Simulation summary

| crystal | symmetry | case | theory | remark | result |
|---|---|---|---|---|---|
| free-standing monolayer MoS2 (2H) under 2% biaxial compression | - | - | r2SCAN+rVV10 + spin-orbit coupling | - | computed band gap 1.92 eV |
| trigonal ditantalum nitride | P-3m1 | randomly distributed substitutional S on N sites, 3.0 per 100 lattice sites, or 9% of the N sites | GGA-PBEsol | - | typical S–S nearest-neighbor distance 4.66 Å; typical interatomic distance from sulfur to the closest nitrogen atom 3.11 Å; typical interatomic distance from sulfur to the closest tantalum atom 2.34 Å; typical N–N nearest-neighbor distance 3.07 Å; typical interatomic distance from nitrogen to the closest tantalum atom 2.16 Å; typical Ta–Ta nearest-neighbor distance 2.95 Å |
| amorphous InGaZnO<sub>4</sub> quenched at 270 K/ps | - | O atom (bonded to 3 In; 2.74 Å from the defect) at an O vacancy holding two H (charge 0; as two H on metals; the missing O was bonded to 2 In, 1 Ga and 1 Zn; nearest metals Ga at 1.8 Å, In at 2.2 Å, In at 2.3 Å, Zn at 2.3 Å and In at 3.6 Å) | r2SCAN meta-GGA | not checked against measurements; a learned potential made the glass; with the core hole its sign may differ | ΔE<sub>B</sub>(O 1s, initial state) with respect to the pristine-film O average -0.11 eV; initial-state contribution to the O 1s binding energy shift, referenced to the same atom with no defect present 0.29 eV |
| monoclinic (P21/c) HfO2 with Lu on 12.5% of the cation sites and Nb on 12.5% of the cation sites | - | stress-free, one quasi-random Hf24Lu4Nb4O64 cell | r2SCAN meta-GGA | - | ε<sub>r</sub>^S (static, mean) 19.3; smallest principal value of ε<sub>r</sub>^S (static) 15.6; intermediate principal static κ at fixed strain 20.0; largest principal static relative permittivity ε^S 22.2 |
| 2H-aluminum nitride | - | carbon dopant on an aluminum site, charge 0, spin 1/2, about Cs symmetry, nucleus: Al with 4 N at 1.87 to 2.00 Å, 3.08 Å from the atom with the most spin, mean of 2 alike | PBEsol on HSE06 geometries | the isotropic part lacks core polarization | ²⁷Al isotropic hyperfine coupling constant 23.6 MHz; axial part b of the aluminum-27 hyperfine interaction (A∥ = A<sub>iso</sub> + 2b) 1.72 MHz |
| CH<sub>3</sub>NCNCH<sub>2</sub>* → CH<sub>3</sub>NCN* + CH<sub>2</sub>* on Si-terminated CoSi<sub>2</sub>(111) | - | - | harmonic transition-state theory on RPBE//rev-vdW-DF2 | - | log10(k<sub>1</sub>/s⁻¹), forward step, T = 200 °C 2.5; log10(k<sub>1</sub>/s⁻¹), forward step, T = 300 °C 4.4; log10(k<sub>1</sub>/s⁻¹), forward step, T = 400 °C 5.7; log10 of the reverse rate constant in s⁻¹ at 300 °C, per site at unit coverages 2.2 |
| amorphous In-Ga-Zn oxide (In:Ga:Zn = 5:1:3) | - | O atom (bonded to 3 In and 1 Zn at 1.95 to 2.29 Å), defect-free, quenched sample 1 | HSE06 on r2SCAN geometries | such values missed their lab check; a learned potential made the glass | ¹⁷O quadrupolar coupling constant C_Q -2.24 MHz |
| a-GaZnO (Ga:Zn = 1:2) | - | Zn atom (bonded to 4 O; 3.27 Å from the defect) at an O vacancy holding one H (charge +1; as H on metal; the missing O was bonded to 4 Zn; nearest metals Zn at 1.8 Å, Zn at 2.0 Å, Zn at 2.5 Å, Zn at 3.0 Å and Ga at 3.0 Å) | r2SCAN meta-GGA | such values missed their lab check; a learned potential made the glass | ⁶⁷Zn quadrupole coupling constant (C_Q) 28.0 MHz; electric field gradient asymmetry parameter 0.51 |
| InF3(01-12) | - | reaction In* + 3 F* + 3 CH4(g) → In vacancy + In(CH3)3(g) + 3 HF(g) at a top In atom (originally bonded to 6 F), 1.17 nm² cell | r2SCAN+rVV10 | this method missed its lab check on which materials etch | overall reaction energy per atom removed 7.82 eV |
| [MoO<sub>2</sub>F<sub>2</sub>(OH)<sub>2</sub>]³⁻ trianion in the aqueous phase | - | distorted octahedral, doublet | ωB97M-V/SMD//B3LYP-D4 with no outer waters | - | lowest Wiberg index of any molybdenum–fluorine bond 0.29; max. WBI(Mo–F) 0.37; minimum Mo=O Wiberg bond order 1.38; highest Mo–oxo Wiberg bond order 1.48; lowest Mo–OH Wiberg bond index 0.40; largest Wiberg index between molybdenum and any coordinated OH⁻ 0.53 |
| amorphous indium gallium zinc oxide with an atomic ratio of In:Ga:Zn = 2:3:1 | - | O atom (bonded to 4 In; 3.71 Å from the defect) at interstitial H (charge +1; as a hydroxyl; nearest metals In at 2.7 Å, In at 2.8 Å, In at 2.9 Å, In at 2.9 Å and In at 3.0 Å) | LAK on r2SCAN geometries | such values missed their lab check; a learned potential made the glass; the sign means little, as η is near 1 | ¹⁷O quadrupolar coupling constant C_Q -2.19 MHz |
| gas-phase dissociation SiF2(NMe2)⁻ → SiF2⁻ + NMe2 | - | - | ωB97M-V//ωB97X-D3(BJ) | not checked against measurements | energy of dissociation at 0 K 3.54 eV |
| gas-phase reaction SiH4 → SiH2 + H2 | - | - | transition-state theory on ωB97M(2)//PBE0-D3(BJ) | not checked against measurements | log10 of the high-pressure-limit rate constant in s⁻¹ at 200 °C -12.8; log10 of the high-pressure-limit rate constant in s⁻¹ at 300 °C -8.0; log10 of the high-pressure-limit rate constant in s⁻¹ at 400 °C -4.6 |
| Si-site vacancy at the Si-terminated surface of the CrB-type ZrSi(010) slab | - | ideal cut, lowest-energy termination | r2SCAN meta-GGA | not checked against measurements | Vineyard prefactor for hopping along [001] 3.5 THz; magnitude of the imaginary frequency at the saddle point, along [001] 3.7 THz |
| amorphous In-Zn oxide (In:Zn = 1:3) | - | O atom (bonded to 4 Zn; 2.13 Å from the defect) at an O vacancy (charge 0; the missing O was bonded to 1 In and 3 Zn; nearest metals Zn at 1.7 Å, In at 1.9 Å, Zn at 1.9 Å, Zn at 2.2 Å and Zn at 3.0 Å) | r2SCAN meta-GGA | such values missed their lab check; a learned potential made the glass; it may ionize in a larger cell | ¹⁷O quadrupolar coupling constant C_Q 3.06 MHz; electric field gradient asymmetry parameter 0.17 |
| HfZrO4 | Pc | Ge migration by the interstitial mechanism, an ordered alloy, path: the lowest for long-range travel along one line, charge 0 | GGA-PBEsol | a rival form or path lies close; not checked against measurements | lowest principal value of the migration dipole tensor, P<sub>saddle</sub> − ⟨P<sub>ground</sub>⟩ with the ground state averaged over its orientations (positive when it dilates the lattice) -15.7 eV; second-largest eigenvalue of the migration dipole tensor P<sub>sad</sub> − ⟨P<sub>gs</sub>⟩, ground state averaged over its orientations, positive sign for dilation 5.9 eV; ΔP<sub>max</sub>, largest principal elastic dipole of the transition state after subtracting the orientation-averaged ground-state dipole (positive for dilatation of the crystal) 20.6 eV |
| gas-phase dissociative electron attachment e⁻ + MeCp → C5H4 (SMILES [C]1C=CC=C1) + CH3⁻ | - | parent molecule: methylcyclopentadienyl radical | CCSD(T)//ωB97X-D3(BJ) | not checked against measurements | 0 K thermochemical limit for the reaction 4.41 eV |
| amorphous SiO<sub>2</sub> surface with an OH density of 4.1 nm⁻² | - | reaction O-[C5H13O2Si]* + MoF6 → O-MoF5* + [C5H13O2Si]F at a full inhibitor layer of trimethoxy(propyl)silane (bound by Si(nPr)(OMe)3 + H* → SiC5H13O2* + CH4O; 2.8 per nm²), less one molecule per cell,, 1.45 nm² cell, gas at 10 Pa | transition-state theory on HSE06-D3(BJ)//r2SCAN+rVV10 | not checked against measurements; from a constrained structure, not a true saddle; one patch of a glass that a learned potential made; the separated products may be too high; the slab has a lower form; with estimated vibrations | log10 of the net turnover frequency in s⁻¹ at 250 °C, neglecting competing reactions -15.2; log10 of the net turnover frequency in s⁻¹ at 400 °C, neglecting competing reactions -11.9; log10 of the net turnover frequency in s⁻¹ at 550 °C, neglecting competing reactions -9.8 |
| fluorinated monoclinic HfO2(001), with 7.6 bridging F per nm² | - | recoil ejection of HfF from the surface, kick along the outward normal to the group HfF as a whole with ligands that it shared with its neighbours, which has 4 Hf-O, 1 Hf-F and 1 F-Hf bonds to the surface and whose Hf lies 1.13 Å below the highest atom, 1.06 nm² cell at 0 K, one trajectory after a recoil of 14.26 eV | r2SCAN molecular dynamics | may be off, as the trajectory didn't conserve energy well | strongest force attracting the HfF species back towards the surface 6.47 eV/Å; HfF height relative to its initial position at maximum force 2.15 Å; θ of ejected HfF<sub>2</sub>O (from the normal, on clearing the surface) 16 deg; surface-parallel component of the HfF<sub>2</sub>O translational energy at escape 0.07 eV; internal (rotational + vibrational) kinetic energy of the ejected HfF<sub>2</sub>O as it comes clear 0.94 eV; total kinetic energy of the slab atoms at the moment the HfF<sub>2</sub>O comes clear 2.55 eV |
| P-4m2 Si<sub>3</sub>Ge with 7.5×10²⁰ Bi atoms/cm³ occupying 2.08% of the Si positions | - | ordered alloy, periodic array of neutral dopants, site beside 2 Si and 2 Ge, at the undoped r2SCAN lattice, site symmetry mm2, no spin-orbit coupling | TASK on r2SCAN geometries | the same calculation in HSE06 missed its lab check; another form is close in energy, and other methods may prefer it | m*<sub>e</sub>,opt of the undoped host in the RBA at matched carrier density 0.433 mₑ; rigid-band unscreened plasma energy of the pristine host at equal electron density 1.55 eV |
| gaseous MnMe2⁺ | - | quintet, cation of: dimethylmanganese | ωB97X-D3(BJ) | - | q<sub>Hirshfeld</sub>(Mn) 0.80 e; Hirshfeld charge q(CH3) of each methyl ligand 0.10 e; net Hirshfeld spin population at the Mn site 4.26; Hirshfeld spin population on each methyl ligand -0.13 |
| HfF<sub>4</sub> in amorphous form | - | reaction Hf(CO)* + 4 F* → Hf vacancy + HfF4(CO)(g) at a top Hf atom (originally bonded to 6 F), 1.39 nm² cell | rev-vdW-DF2//r2SCAN+rVV10 | not checked against measurements; one site of one small amorphous model | desorption energy of the etching product 2.37 eV |
| monoclinic (P21/c) ZrO2 with Si on 18.8% of the cation sites | - | stress-free, one quasi-random Zr26Si6O64 cell | r2SCAN+rVV10 | the monoclinic phase is strongly distorted; a more distorted form of the stress-free monoclinic phase is lower | density 5.484 g/cm3; effective polar optical phonon frequency 341 1/cm |
| amorphous indium gallium zinc oxide with an atomic ratio of In:Ga:Zn = 3:1:2 | - | O atom (of a hydroxyl; neighbours Zn at 2.01 Å (which has 6 O), In at 2.18 Å (5 O), In at 2.36 Å (6 O); H at 0.967 Å; 0.97 Å from the defect) at interstitial H (charge +1; as a hydroxyl; nearest metals Zn at 2.4 Å, In at 2.5 Å, Ga at 2.6 Å, Ga at 2.9 Å and In at 2.9 Å) | HSE06 ΔSCF on r2SCAN geometries | a learned potential made the glass; includes a lasting rearrangement of the glass; without the cell's charged background, about 0.2 eV higher per unit of positive charge | O 1s XPS binding energy shift vs. the mean over O atoms in the defect-free film 1.61 eV |
| one N atom replacing one O atom in amorphous In-Ga oxide (In:Ga atomic ratio 1:1) | - | at an O site originally bonded to Ga at 1.81 Å, In at 2.05 Å, In at 2.21 Å | HSE06 (relaxed in HSE06) | a learned potential made the glass; not checked against measurements, and a related check on crystals missed; the RPA puts such levels lower in energy; one site in one model | (1+/1−) thermodynamic transition level below the conduction band edge 0.84 eV |
| diamond cubic silicon | - | substitutional manganese impurity | r2SCAN meta-GGA | - | unpaired electron count at charge +1 2; unpaired electron count at charge 0 3; unpaired electron count at charge -1 4; local magnetic moment on the Mn atom in charge state +1, within its PAW sphere 3.21 Bohr magnetons; local magnetic moment on the Mn atom in charge state 0, within its PAW sphere 3.43 Bohr magnetons; local magnetic moment on the Mn atom in charge state -1, within its PAW sphere 3.61 Bohr magnetons |
| gas-phase ligand exchange WH2Cp2 + Al(CH3)3 → WH2(CH3)Cp + Al(CH3)2Cp | - | - | ωB97X-D3(BJ) | - | S(TS) − S(separated reactants) at 298 K and 1 bar on the singlet spin surface -214.4 J/(mol K); zero-point vibrational energy contribution to the enthalpy of activation from separated reactants along the singlet path 13.8 kJ/mol |
| Ni(EtCp)2 adsorbed on bare Cu(111) | - | coverage 0.67 per nm², intact | rev-vdW-DF2 | at best metastable, as a reacted form is lower in r2SCAN+rVV10 | shortest bond from adsorbate C to surface Cu 2.46 Å |
| aluminum-doped ZrO<sub>2</sub>, monoclinic P21/c polymorph, 6.25% cation-site substitution, 1.56% of O sites vacant as compensation | - | clamped to the polar phase's (001) plane at +2% biaxial strain, in its own lowest orientation, one quasi-random Zr30Al2O63 cell | r2SCAN+rVV10 | - | density 5.639 g/cm3; effective polar optical phonon frequency 349 1/cm |
| Ru(10-15) with adsorbed Ru(C<sub>2</sub>H<sub>5</sub>) | - | - | r2SCAN+rVV10//rev-vdW-DF2 | the same calculation in rev-vdW-DF2 missed its lab check | energy of formation from Ru(s), CH<sub>4</sub>(g) and H<sub>2</sub>(g) 0.70 eV |
| MoF<sub>6</sub> adsorbed at the a-Si<sub>3</sub>N<sub>4</sub> surface with 4.3 nm⁻² NH<sub>2</sub> and 4.3 nm⁻² NH | - | coverage 0.86 per nm², intact | r2SCAN+rVV10 | the gap nearly closes, so it's sensitive to the cell and method; one small patch, and a learned potential made the glass; the surface is metastable, as it has a lower form; at best metastable, as a reacted form is lower in r2SCAN+rVV10 | net atoms-in-molecules (Bader) charge on the adsorbate -0.38 e; adsorption-induced vacuum level shift 1.04 eV |
| reaction [NbOCl<sub>2</sub>(OH)<sub>2</sub>(H<sub>2</sub>O)]⁻(aq) ⇌ [NbOCl<sub>2</sub>(OH)<sub>3</sub>]²⁻(aq) + H⁺(aq) | - | - | PBE0-D3(BJ)/SMD//B3LYP-D4 with no outer waters and a literature proton hydration energy | the same calculation in ωB97M-V/SMD missed its lab check; the method's mean absolute error on like measurements is 4.1 log units | dissociation constant (pKa, 25 °C) 8.1 |